## corundum (Al<sub>2</sub>O<sub>3</sub>), interstitial W (W<sub>i</sub>), net spin 1 μB at charge +5 and 0 μB at charge +4
DD-r2SCAN results
remark: one charge is never the lowest (negative U); the same atoms are lower as another defect; it has rearranged away from the named sites; a lower electronic state was found; an unsure charge correction; such values missed their lab check
relaxation energy (charge +5, from the geometry of charge +4): 2.07 eV
relaxation energy (charge +4, from the geometry of charge +5): 1.69 eV

## GaN, Cd-vacancy pair (CdGa–VGa), net spin 2 μB at charge -2 and 1 μB at charge -3
r2SCAN results
remark: the pair isn't bound at some charges; such values missed their lab check
relaxation energy (charge -2, from the geometry of charge -3): 0.34 eV
Huang Rhys factor (charge -2, from the geometry of charge -3): 7.7
effective phonon energy (charge -2, along the -2/-3 configuration coordinate): 32 meV
relaxation energy (charge -3, from the geometry of charge -2): 0.47 eV
Huang Rhys factor (charge -3, from the geometry of charge -2): 10
effective phonon energy (charge -3, along the -2/-3 configuration coordinate): 38 meV

## InGaZnO<sub>4</sub> (space group P2/m), N-H pair (N<sub>O</sub>–H<sub>i</sub>), with its cations ordered, on the O site with 2 Ga + 2 Zn neighbours at a mean 2.03 Å, net spin 1 μB at charge +1 and 0 μB at charge 0, in a metastable form at charge 0
r2SCAN results
remark: one charge is never the lowest (negative U); the pair isn't bound at some charges; from an extrapolated curve; such values missed their lab check
relaxation energy (charge +1, from the geometry of charge 0): 0.79 eV
Huang Rhys factor (charge +1, from the geometry of charge 0): 30

## baddeleyite-type HfO<sub>2</sub>, Ba-F pair (BaHf–FO), on the O site with 3 Hf neighbours at a mean 2.08 Å, net spin 0 μB at charge +1 and 1 μB at charge 0
HISS results
remark: a lower electronic state was found; one charge is never the lowest (negative U); such values missed their lab check
relaxation energy (charge +1, from the geometry of charge 0): 2.80 eV
Huang Rhys factor (charge +1, from the geometry of charge 0): 54
effective phonon energy (charge +1, along the +1/0 configuration coordinate): 50 meV
relaxation energy (charge 0, from the geometry of charge +1): 4.43 eV
Huang Rhys factor (charge 0, from the geometry of charge +1): 130
effective phonon energy (charge 0, along the +1/0 configuration coordinate): 32 meV

## Si, N-O pair (N<sub>Si</sub>–O<sub>i</sub>), net spin 1 μB at charge 0 and 0 μB at charge -1
HISS results
remark: such values missed their lab check
relaxation energy (charge 0, from the geometry of charge -1): 0.30 eV
Huang Rhys factor (charge 0, from the geometry of charge -1): 13
effective phonon energy (charge 0, along the 0/-1 configuration coordinate): 24 meV
relaxation energy (charge -1, from the geometry of charge 0): 0.21 eV
Huang Rhys factor (charge -1, from the geometry of charge 0): 9.5
effective phonon energy (charge -1, along the 0/-1 configuration coordinate): 22 meV

## InP, Bi substituting for In (BiIn), net spin 1 μB at charge +1 and 0 μB at charge 0
r2SCAN results
remark: such values missed their lab check
relaxation energy (charge +1, from the geometry of charge 0): 0.14 eV
Huang Rhys factor (charge +1, from the geometry of charge 0): 5.8
effective phonon energy (charge +1, along the +1/0 configuration coordinate): 21 meV
relaxation energy (charge 0, from the geometry of charge +1): 0.14 eV
Huang Rhys factor (charge 0, from the geometry of charge +1): 6.0
effective phonon energy (charge 0, along the +1/0 configuration coordinate): 22 meV

## AlN, Be-vacancy pair (BeAl–VN), net spin 1 μB at charge +1 and 0 μB at charge 0
DD-r2SCAN results
remark: such values missed their lab check
relaxation energy (charge +1, from the geometry of charge 0): 1.15 eV
Huang Rhys factor (charge +1, from the geometry of charge 0): 29
effective phonon energy (charge +1, along the +1/0 configuration coordinate): 35 meV
relaxation energy (charge 0, from the geometry of charge +1): 1.24 eV
Huang Rhys factor (charge 0, from the geometry of charge +1): 26
effective phonon energy (charge 0, along the +1/0 configuration coordinate): 43 meV

## alpha-quartz SiO<sub>2</sub>, Ge-Na pair (Ge<sub>Si</sub>–Na<sub>i</sub>), net spin 1 μB at charge 0 and 0 μB at charge -1, in a metastable form at charge 0
DD-r2SCAN results
remark: it has rearranged away from the named sites; one charge is never the lowest (negative U); such values missed their lab check
relaxation energy (charge 0, from the geometry of charge -1): 1.43 eV
Huang Rhys factor (charge 0, from the geometry of charge -1): 38
effective phonon energy (charge 0, along the 0/-1 configuration coordinate): 31 meV
relaxation energy (charge -1, from the geometry of charge 0): 1.53 eV
Huang Rhys factor (charge -1, from the geometry of charge 0): 40
effective phonon energy (charge -1, along the 0/-1 configuration coordinate): 32 meV

## beta-Si3N4 (space group P63/m), vacancy of Si next to interstitial H, net spin 0 μB at charge -1 and 1 μB at charge -2, in a metastable form at charge -1
r2SCAN results
remark: a lower electronic state was found; one charge is never the lowest (negative U); such values missed their lab check
relaxation energy (charge -1, from the geometry of charge -2): 0.29 eV
Huang Rhys factor (charge -1, from the geometry of charge -2): 3.0
effective phonon energy (charge -1, along the -1/-2 configuration coordinate): 58 meV
relaxation energy (charge -2, from the geometry of charge -1): 0.28 eV
Huang Rhys factor (charge -2, from the geometry of charge -1): 2.9
effective phonon energy (charge -2, along the -1/-2 configuration coordinate): 59 meV

## 4H-SiC (space group P63mc), Mg on Si's site next to Si on C's site, on the quasi-cubic site of C and the quasi-cubic site of Si, net spin 1 μB at charge +1 and 0 μB at charge 0, in a metastable form at charge +1
HISS results
remark: one charge is never the lowest (negative U); such values missed their lab check
relaxation energy (charge +1, from the geometry of charge 0): 0.31 eV
Huang Rhys factor (charge +1, from the geometry of charge 0): 9.6
effective phonon energy (charge +1, along the +1/0 configuration coordinate): 25 meV
relaxation energy (charge 0, from the geometry of charge +1): 0.64 eV
Huang Rhys factor (charge 0, from the geometry of charge +1): 20
effective phonon energy (charge 0, along the +1/0 configuration coordinate): 29 meV

## HfZrO<sub>4</sub> (space group Pc), oxygen divacancy (VO–VO), on the O site with 2 Hf + 1 Zr neighbours at a mean 2.11 Å and the O site with 2 Hf + 2 Zr neighbours at a mean 2.19 Å, net spin 0 μB at charge -2 and 1 μB at charge -3
DD-r2SCAN results
remark: one charge is never the lowest (negative U); such values missed their lab check
relaxation energy (charge -2, from the geometry of charge -3): 0.90 eV
Huang Rhys factor (charge -2, from the geometry of charge -3): 25
effective phonon energy (charge -2, along the -2/-3 configuration coordinate): 29 meV
relaxation energy (charge -3, from the geometry of charge -2): 0.68 eV
Huang Rhys factor (charge -3, from the geometry of charge -2): 17
effective phonon energy (charge -3, along the -2/-3 configuration coordinate): 29 meV

## monoclinic Ga<sub>2</sub>O<sub>3</sub>, K substituting for Ga (KGa), on the Ga site with 6 O neighbours at a mean 2.00 Å, net spin 0 μB at charge 0 and 1 μB at charge -1
DD-r2SCAN results
remark: a lower electronic state was found; one charge is never the lowest (negative U); from an extrapolated curve; such values missed their lab check
relaxation energy (charge -1, from the geometry of charge 0): 4.71 eV

## ZnSe, vacancy on the Zn sublattice (VZn), net spin 1 μB at charge -1 and 0 μB at charge -2
HSE06 results
remark: from an extrapolated curve; such values missed their lab check
relaxation energy (charge -1, from the geometry of charge -2): 0.21 eV
Huang Rhys factor (charge -1, from the geometry of charge -2): 16

## monoclinic ZrO<sub>2</sub> (space group P2<sub>1</sub>/c), O self-interstitial (O<sub>i</sub>), net spin 0 μB at charge +2 and 1 μB at charge +1
r2SCAN results
remark: one charge is never the lowest (negative U); from an extrapolated curve; such values missed their lab check
relaxation energy (charge +2, from the geometry of charge +1): 0.88 eV
Huang Rhys factor (charge +2, from the geometry of charge +1): 16

## wurtzite BeO (space group P63mc), interstitial H, net spin 0 μB at charge +1 and 1 μB at charge 0, in a metastable form at charge +1
r2SCAN results
remark: one charge is never the lowest (negative U); from an extrapolated curve; such values missed their lab check
relaxation energy (charge 0, from the geometry of charge +1): 4.16 eV

## AlAs, interstitial H (H<sub>i</sub>), net spin 1 μB at charge 0 and 0 μB at charge -1
r2SCAN results
remark: one charge is never the lowest (negative U); from an extrapolated curve; such values missed their lab check
relaxation energy (charge 0, from the geometry of charge -1): 0.64 eV
Huang Rhys factor (charge 0, from the geometry of charge -1): 30

## quartz-type GeO<sub>2</sub>, B substituting for Ge (BGe), net spin 1 μB at charge 0 and 0 μB at charge -1
DD-r2SCAN results
remark: such values missed their lab check
relaxation energy (charge 0, from the geometry of charge -1): 1.64 eV
relaxation energy (charge -1, from the geometry of charge 0): 2.35 eV

## GaP, Sn substituting for P (SnP), net spin 1 μB at charge 0 and 0 μB at charge -1
HSE06 results
remark: such values missed their lab check
relaxation energy (charge 0, from the geometry of charge -1): 0.20 eV
Huang Rhys factor (charge 0, from the geometry of charge -1): 9.6
effective phonon energy (charge 0, along the 0/-1 configuration coordinate): 20 meV
relaxation energy (charge -1, from the geometry of charge 0): 0.26 eV
Huang Rhys factor (charge -1, from the geometry of charge 0): 11
effective phonon energy (charge -1, along the 0/-1 configuration coordinate): 24 meV

## zircon-type HfSiO<sub>4</sub>, N substituting for O (NO), net spin 0 μB at charge +1 and 1 μB at charge 0
HISS results
remark: one charge is never the lowest (negative U); the same atoms are lower as another defect; the spin is unsure; a lower electronic state was found; such values missed their lab check
relaxation energy (charge +1, from the geometry of charge 0): 2.43 eV
relaxation energy (charge 0, from the geometry of charge +1): 5.49 eV

## diamond (C), substitutional S impurity (SC), net spin 1 μB at charge +1 and 0 μB at charge 0
r2SCAN results
remark: such values missed their lab check
relaxation energy (charge +1, from the geometry of charge 0): 0.54 eV
Huang Rhys factor (charge +1, from the geometry of charge 0): 9.6
effective phonon energy (charge +1, along the +1/0 configuration coordinate): 56 meV
relaxation energy (charge 0, from the geometry of charge +1): 0.36 eV
Huang Rhys factor (charge 0, from the geometry of charge +1): 5.8
effective phonon energy (charge 0, along the +1/0 configuration coordinate): 63 meV

## ZnO, Si-vacancy pair (SiZn–VO), net spin 1 μB at charge +3 and 0 μB at charge +2
HSE06 results
remark: one charge is never the lowest (negative U); the pair isn't bound at some charges; such values missed their lab check
relaxation energy (charge +3, from the geometry of charge +2): 1.02 eV
Huang Rhys factor (charge +3, from the geometry of charge +2): 55
effective phonon energy (charge +3, along the +3/+2 configuration coordinate): 16 meV
relaxation energy (charge +2, from the geometry of charge +3): 0.93 eV
Huang Rhys factor (charge +2, from the geometry of charge +3): 36
effective phonon energy (charge +2, along the +3/+2 configuration coordinate): 22 meV